With rev-vdW-DF2, we obtain for the reaction Ta(CH3)(NH)Cl2* → Ta(NH)Cl2* + CH3* on N-terminated ε-TaN(10-11) (remark: the barrier may be far too high, as the path may not begin at the reactant's lowest pose; DFT didn't follow the whole path) a dTS(Ta-C), breaking bond of 2.94 Å, a ν‡ (magnitude of the imaginary frequency, fixed slab) of 106 1/cm, a transition-state net Bader charge of the adsorbate of -0.73 e and a ZPVE correction to the forward barrier height of -0.04 eV.